Computed values

## adsorbate-free Ir(111), reaction OMe* → H2C=O* + H* (ligand's decomposition on a metal; following MeOH → OMe* + H), 1.02 nm² surface cell
r²SCAN+rVV10 results
E<sub>ZPE</sub>(TS) − E<sub>ZPE</sub>(initial state): -0.16 eV
change in the calculated reaction energy on including ZPE: -0.14 eV

## additional Cl atom in a-Ir<sub>45</sub>Ta<sub>55</sub>, single model cell, deepest site, distances to Ta of 2.41, 2.42, 2.49, 2.52, 2.52, 2.69 Å, excluding zero-point vibrations
PBEsol on rescaled r²SCAN geometries results
remark: not checked against measurements; the glass itself settled at a site, which makes this unsure; a most stable site has a host atom moved to another place, and a lower one may have been missed; a learned potential made the glass
E<sub>sol</sub> (most stable site, per atom, vs. Cl<sub>2</sub> gas): 0.25 eV

## monoclinic zirconia [P2<sub>1</sub>/c], point defect Tc<sub>Zr</sub>, μ<sub>tot</sub>(q = 0) = 3 μB, μ<sub>tot</sub>(q = -1) = 2 μB
HISS + one-dimensional multiphonon theory with HSE06 coupling results
remark: such values missed their lab check badly, and real capture can be far faster
σ<sub>n</sub> (direct multiphonon, 300 K, q = 0): 7.1e-17 cm²

## tetragonal ZrSiO<sub>4</sub> (zirconium silicate) [I4<sub>1</sub>/amd], v<sub>O</sub>-La<sub>Zr</sub> pair, charge 0, spin 1/2, about Cs symmetry, nucleus: Zr with 7 O at 2.06 to 2.26 Å, 3.17 Å from the atom with the most spin
HSE06 results
remark: this charge is never the stable one
⁹¹Zr quadrupole coupling constant C<sub>Q</sub>: -46.2 MHz
η<sub>Q</sub>: 0.14
atomic spin population (Voronoi partitioning): 0.048 electrons
l = 0 projected spin population in the atom's PAW sphere: 0.001 electrons
atomic p spin population ρ<sub>p</sub> (PAW sphere): 0.001 electrons
d-projected spin magnetization within the atom's PAW sphere: 0.016 electrons

## θ-Al2O3 [C2/m], vacancy of Al next to interstitial H, charge -1, Cs symmetry, local vibrational mode: the only one, mainly a stretch of O-H
r2SCAN results
H→D isotope shift of the defect's harmonic vibrational frequency: -988.9 1/cm
harmonic frequency ratio r = ω(H)/ω(D) for deuterium substitution of the defect's hydrogen: 1.374
change in harmonic vibrational frequency on ¹⁸O labelling of one ¹⁶O lying 0.97 Å from the H of the defect: -11.6 1/cm

## interstitial H in amorphous In-Sn oxide (In:Sn = 5:1), 155-atom sample no. 5
DD-PBE0 + transition-state theory with r²SCAN prefactors results
remark: a learned potential made the glass; the activation energy is too high, to judge by measurements on In-Ga-Zn oxides
log₁₀(D / cm² s⁻¹) in charge state +1 at 100 °C: -18.7
log₁₀(D / cm² s⁻¹) in charge state +1 at 200 °C: -15.2
log₁₀(D / cm² s⁻¹) in charge state +1 at 300 °C: -12.9
log₁₀(D / cm² s⁻¹) in charge state +1 at 400 °C: -11.4

## monoclinic hafnium oxide [P2<sub>1</sub>/c], H<sub>i</sub>-S<sub>O</sub> pair, charge 0, spin 1/2, on the O site with 3 Hf at a mean 2.08 Å, about C1 symmetry, nucleus: Hf with 6 O at 2.05 to 2.26 Å, 1 H at 2.36 Å and 1 S at 2.57 Å, 2.36 Å from the atom with the most spin
HSE06 results
remark: this charge is never the stable one
atomic spin population (Voronoi partitioning): 0.000 electrons

## ZrN [Fm-3m], Sb migration by the vacancy mechanism, on Zr's site, paired with a vacancy of Zr
optB86b-vdW on r²SCAN geometries results
remark: the same calculation in r2SCAN missed its lab check
Q at fixed vacancy concentration: 3.83 eV